At the r²SCAN level, Ta in Im3̄m (sheared along [1̄1̄1] on the (112) plane with hydrostatic pressure held at 4 GPa, remaining stresses relaxed, stress and strain referenced to the hydrostatically compressed crystal) (remark: past the first instability in r2SCAN) shows a minimum Ta–Ta distance at maximum stress among atoms that are neighbors in the unstrained crystal of 2.74 Å and a d_max(Ta–Ta) at peak stress over the neighbour pairs of the undeformed lattice of 3.61 Å.